First-principles data

With RPBE//rev-vdW-DF2, we obtain for MoOCl4 on CH3-precovered Mo(321) (7.2 CH3/nm²) (surface cell area 1.11 nm²) (remark: the same calculation in rev-vdW-DF2 missed its lab check on clean surfaces; the layer rearranges into a higher form than its reference, and a lower one may exist; the search may have missed a lower arrangement of the layer) a surface binding energy of the adsorbate, Eb (negative if bound) of 0.18 eV. Calculations on Ag migration by the vacancy mechanism in ZrC (space group Fm-3m) (on Zr's site, paired with a vacancy of Zr) with PBEsol on r2SCAN geometries (remark: not checked against measurements; a lower resting form isn't counted; an upper bound; a lower path may be missing; activation energies built on it missed their lab check) yield an Em (3D) of 4.62 eV and a maximum saddle-point energy of the dopant-moving jumps, with the lowest dopant–vacancy pair as zero of 3.90 eV. With ωB97M-V/SMD//B3LYP-D4, we obtain for the cleavage of the Ga–O bond by aqueous H2PO4⁻ in the Ga(OH)2(H2O)-OGa(OH)2(H2O) cluster model of Ga2O3 (microsolvated by 3 extra waters, 1 mol/L etchant, metal binds the entering ligand first) (remark: this method missed its lab check; includes the metal's uptake of water; the metal may hold too few waters; forms with a further bridge, which can be much lower, were left out) a Gibbs energy ΔG of the post-reactive complex relative to the reactants at infinite separation (25 °C) of -34.4 kJ/mol. Calculations on Ta_{i} in cubic GaAs (lowest-energy configuration for each charge state) with DFT-HSE06 yield a (+2/+1) charge transition level above the VBM at -1.5% hydrostatic volume change of 0.875 eV, a (+2/+1) charge transition level above the VBM at +1.5% hydrostatic volume change of 0.909 eV, an Ev-referenced +2/+1 charge-state transition energy at -2% biaxial strain in the (001) plane, most favourable orientation of 0.738 eV, an Ev-referenced +2/+1 charge-state transition energy at +2% biaxial strain in the (001) plane, most favourable orientation of 0.746 eV, a Fermi level above EV at which the stable charge state changes between +2 and +1, for the lowest-energy defect orientation at -1% strain under uniaxial stress along [110] of 0.812 eV and a Fermi level above EV at which the stable charge state changes between +2 and +1, for the lowest-energy defect orientation at +1% strain under uniaxial stress along [110] of 0.853 eV. Calculations on the V_{O}–Hf_{Al} pair in α-Al2O3 (space group R-3c) (q = 0, S = 1/2, approximately C1 symmetry) with DD-PBE0 on HSE06 geometries yield a net spin magnetization summed over all Al sites of 0.23 electrons, a net spin magnetization summed over all Hf sites of 0.53 electrons and a net spin magnetization summed over all O sites of 0.23 electrons. Calculations on the aqueous oxidation of the Ge-Si bond of Ge(OSiH3)2(SiH3)-SiH3 (a cluster model of SiGe under its native oxide) by H2O2 (3 further explicit waters, etchant at 1 mol/L, multistep oxidation) with ωB97M-V/SMD//B3LYP-D4 (remark: this method missed its lab check; no saddle was found, so a constrained structure stands in for it; in ωB97M-V/SMD it lies below a neighboring minimum, so is no barrier from that side) yield a free energy of the second transition state (Ge–Si bond breaking) relative to the isolated reactants at 25 °C of 78.5 kJ/mol. Calculations on the aqueous cleavage of the Sc-N bond of Sc(OH)F(H2O)-NHSc(OH)2(H2O) (a cluster model of ScN) by H2O2 (keeping its O-O bond) (microsolvated by 3 extra waters, 1 mol/L etchant, metal binds the entering ligand first) with PBE0-D3(BJ)/SMD//B3LYP-D4 (remark: this method missed its lab check; includes the metal's uptake of water; the metal may hold too few waters; forms with a further bridge, which can be much lower, were left out) yield a ΔG of the reactant complex vs. separated reactants (25 °C) of -61.4 kJ/mol, a ΔG_TS1 referenced to the separate reactants (Sc–O bond making and H transfer, T = 25 °C) of -27.9 kJ/mol, a Gibbs energy with respect to the infinitely separated reactants of the intermediate with the bond intact and a new group other than water coordinated to the metal at 25 °C of -75.1 kJ/mol, a free energy of the second transition state (Sc–N bond breaking and hydrogen transfer) with respect to the isolated reactants at 25 °C of -33.3 kJ/mol and a Gibbs energy ΔG of the post-reactive complex relative to the reactants at infinite separation (25 °C) of -133.4 kJ/mol. Calculations on cerium-doped HfO2, monoclinic P21/c polymorph, 12.5% cation-site doping (Hf28Ce4O64 SQS supercell, one configuration, matched to the polar phase's (001) plane at +2% biaxial strain, own lowest-energy orientation) with r2SCAN+rVV10 yield a half the trace of the in-plane stress tensor (tensile positive) of 0.3 GPa. Calculations on near-interface H interstitial in Si3N4/Si(111) (2.4 Å deep in the Si from interface 2, bonds to 1 Si at charge +1 vs. 1 Si at charge -1) with DFT-r2SCAN (remark: one site in one model; the same calculation in HSE06 missed its lab check) yield an effective correlation energy U_eff at charge state 0 of -0.49 eV. Calculations on the H_{i}–F_{O} pair in ZrSiO4 (space group I4_1/amd) (charge +1, spin 1/2, about C1 symmetry, nucleus: Zr with 7 O at 2.12 to 2.49 Å and 1 F at 2.35 Å, with the most spin) with DFT-HSE06 (remark: hardly checked against measurements for such a metal; this charge is never the stable one; much of the isotropic part may be the PAW potential's error; the isotropic part is numerically unsure by about 3 MHz; the orbital term is left out, and may be large; the isotropic part lacks core polarization) yield a ⁹¹Zr hyperfine interaction tensor eigenvalue closest to zero of 130 MHz, a ⁹¹Zr hyperfine interaction tensor eigenvalue of second-largest magnitude of 146 MHz and an A(⁹¹Zr) principal value (largest in magnitude) of 220 MHz. With HISS, we obtain for an O vacancy in the near-interface region of amorphous Al2O3 on (001)-oriented bixbyite In2O3 (d = 3.0 Å from interface 1 into a-Al2O3, local coordination 3 × Al) (remark: one site in one model; shallow levels aren't counted; a lower structure may be missing) an energetically favoured charge state throughout the energy gap of In2O3 in the bixbyite structure of 2 e. Calculations on Cl_{i} in rhombohedral Bi2Se3 (space group R-3m) with r2SCAN+rVV10 (remark: the guest may have taken a host atom's site) yield a Cl–Bi nearest-neighbour bond length for charge -1 of 2.51 Å.